Simulation summary

Ge2IrSm [Immm, #71]
functional: r²SCAN
electric field gradient (EFG) V_zz at iridium nuclei: -16.0 ×10²¹ V/m²
EFG asymmetry parameter η at the Ir site: 0.80
unsigned quadrupole coupling constant (QCC) of Ir: 316 MHz
highest zero-field quadrupole resonance frequency of the Ir nuclei: 174 MHz

IrPTe [Pbca, #61]
functional: r²SCAN
electric field gradient (EFG) V_zz at iridium nuclei: -8.53 ×10²¹ V/m²
EFG asymmetry parameter η at the Ir site: 0.93
unsigned quadrupole coupling constant (QCC) of Ir: 168 MHz
highest zero-field quadrupole resonance frequency of the Ir nuclei: 95.6 MHz

RbKTe5 [Cm]
functional: r2SCAN+rVV10 shifted to the HSE06 gap
absorption coefficient at 589 nm from direct transitions: 36 per μm

BaAg2AuZn [Imm2]
functional: r²SCAN
electric field gradient (EFG) V_zz at gold nuclei: -12.9 ×10²¹ V/m²
EFG asymmetry parameter η at the Au site: 0.28

BiTeBr/BiI3 van der Waals heterostructure
functional: r2SCAN+rVV10
interfacial dipole: 0.017 eV

YFeGe3 [I4mm]
functional: r2SCAN + SOC
magnetocrystalline anisotropy constant: -0.19 MJ/m³
magnetocrystalline anisotropy (MCA): -0.11 meV per magnetic atom

AlSrY [Cmcm, #63]
functional: r²SCAN
electric field gradient (EFG) V_zz at strontium nuclei: -4.04 ×10²¹ V/m²
EFG asymmetry parameter η at the Sr site: 0.38
unsigned quadrupole coupling constant (QCC) of Sr: 29.8 MHz
highest zero-field quadrupole resonance frequency of the Sr nuclei: 4.91 MHz
electric field gradient (EFG) V_zz at yttrium nuclei: 5.63 ×10²¹ V/m²
EFG asymmetry parameter η at the Y site: 0.21

Cs2EuI4 [I4/mmm, #139]
functional: r2SCAN+U
asymptotic Curie temperature: -12 K

Ga2MnNi [P4/mmm, #123]
functional: r2SCAN + SOC
magnetocrystalline anisotropy constant: 0.43 MJ/m³
magnetocrystalline anisotropy (MCA): 0.14 meV per magnetic atom

PbCl2(101) contacted by ZrTe2(0001)
functional: r2SCAN+rVV10 with HSE06 band edges
remark: this method failed a lab check: a barrier's change between two metals on one substrate
Schottky barrier to the conduction band: 1.59 eV

Ba3MgO9Ru2 [P63/mmc, #194]
functional: r2SCAN + SOC
magnetocrystalline anisotropy constant: 0.14 MJ/m³
magnetocrystalline anisotropy (MCA): 0.092 meV per magnetic atom

MnSe4Zr [C2/m, #12]
functional: r2SCAN + SOC
magnetocrystalline anisotropy constant: 0.038 MJ/m³
magnetocrystalline anisotropy (MCA): 0.033 meV per magnetic atom

CoPV [Pnma, #62]
functional: r2SCAN + SOC
magnetocrystalline anisotropy constant: 0.045 MJ/m³
magnetocrystalline anisotropy (MCA): 0.0095 meV per magnetic atom

Ag2BeGeO4 [I-4]
functional: GW (G0W0@r2SCAN)
calculated min. direct gap: 3.21 eV
VBM quasiparticle weight Z: 0.76
CBM quasiparticle weight Z: 0.82
calculated electronic band gap E_g with SOC included: 2.83 eV
calculated SOC-corrected minimum direct gap: 3.14 eV

cubic antiperovskite IK3O, substitutional F impurity at the O site, in the growth regime where the defect forms most readily
functional: r2SCAN+rVV10 with HSE06 band edges
remark: further charges may be stable
ΔH_f (E_F = E_VBM + E_g/2): -0.30 eV

Au3Ge4La2Mn [P-4m2, #115]
functional: r2SCAN + SOC
magnetocrystalline anisotropy constant: -0.89 MJ/m³
magnetocrystalline anisotropy (MCA): -1.2 meV per magnetic atom

Ti2MnRh9 [P4/mmm]
functional: r2SCAN + SOC
m_orb(Mn) for M ∥ c: 0.016 μB
Mn orbital magnetic moment (spin quantization axis along b): 0.014 μB

rutile hafnium oxide [P42/mnm, #136], substitutional Zr impurity at the Hf site, in the growth regime where the defect forms most readily
functional: r2SCAN with HSE06 band edges
remark: further charges may be stable
ΔH_f (E_F = E_VBM + E_g/2): 0.19 eV

Ti2MoCo [P4/mmm]
functional: r2SCAN + SOC
m_orb(Mo) for M ∥ c: 0.002 μB
Ti orbital moment for magnetization along the a axis: -0.011 μB
Mo orbital moment for magnetization along the a axis: 0.000 μB

AlInO6Zn3 [R3m, #160]
functional: r2SCAN + SOC
S (undoped, τ ∝ 1/DOS, 900 K): -1026 μV K⁻¹

GaInN2 [Pmc21, #26], native N interstitial
functional: r2SCAN with HSE06 band edges
(2+/3+) triple donor level above the valence band: 0.06 eV
(2+/3+) triple donor level below the conduction band: 1.53 eV

Ag2ZnGeSe4 [I-4], Mn on Zn's site, in the growth that favours it most
functional: r2SCAN with HSE06 band edges
remark: further charges may be stable
ΔH_f (E_F = E_VBM + E_g/2): 0.00 eV

MnO8P2Sr [C2/m, #12]
functional: r2SCAN + SOC
local orbital moment on Mn with [−0.37 0.09 1] as the spin quantisation axis: -0.016 μB
local orbital moment on Mn with [1 −0.61 0.52] as the spin quantisation axis: -0.016 μB

Ti4SnSe8 [R-3m]
functional: r²SCAN
Curie transition temperature: 134 K

amorphous Zr0.32Ti0.24Ni0.15B0.29
functional: r²SCAN
remark: a learned potential made the glass; the density missed its lab check
E-modulus: 114.407 GPa
mean coordination by solid-angle shells: 11.383
mean bond length by solid-angle shells: 2.729 Å

B3MnTi [Cmcm, #63]
functional: r2SCAN + SOC
m_orb(Mn) for M ∥ c: 0.015 μB
Mn orbital moment for magnetization along the a axis: 0.017 μB

MgRh2Se4 [Fd-3m, #227]
functional: r²SCAN
electron polaron effective mass: 0.36 m_0
hole polaron effective mass: 1.6 m_0

Mn3Pt [P-4m2, #115]
functional: r2SCAN + SOC
magnetocrystalline anisotropy constant: -1.06 MJ/m³
magnetocrystalline anisotropy (MCA): -0.13 meV per magnetic atom

amorphous Ba0.7Al0.3O1.15 on GaN
functional: r2SCAN with hybrid band edges
remark: a learned potential made the glass; this method missed its lab check
valence band lineup (semiconductor measured from the insulator): 0.314 eV

Li5O6Re [C2/m, #12], substitutional Mo impurity at the Re site, in the growth regime where the defect forms most readily
functional: r2SCAN with HSE06 band edges
defect formation energy ΔH_D,q (q = -1, E_F = E_V): 2.59 eV

Au2GaY [P63/mmc, #194], Au-197 Mossbauer data
functional: r²SCAN
Mössbauer quadrupole splitting of gold: -0.24 mm/s
electric field gradient (EFG) V_zz at gold nuclei: -2.25 ×10²¹ V/m²
EFG asymmetry parameter η at the Au site: 0.00

MnCo2PtN [P4/mmm]
functional: r2SCAN + SOC
m_orb(Mn) for M ∥ c: 0.015 μB
Mn orbital moment for magnetization along the a axis: 0.011 μB
Co orbital moment for magnetization along the a axis: 0.050 μB